First-principles data

| Formula | System | Method | Remark | Quadrupole coupling C_Q of ¹⁷O [MHz] |
|---|---|---|---|---|
| reduced-density amorphous InGaZnO₄ (ρ = 5.24 g cm⁻³) | O atom (bonded to 2 In and 2 Zn; 3.73 Å from the defect) at interstitial H (charge -1; as a hydroxyl; nearest metals In at 2.6 Å, In at 2.6 Å, Ga at 2.7 Å, Ga at 2.8 Å and In at 2.8 Å) | LAK on r2SCAN geometries | such values missed their lab check; a learned potential made the glass; metals trap two of the electrons, and in HSE06 such forms are almost never as stable as charge +1; the sign means little, as η is near 1 | 3.10 |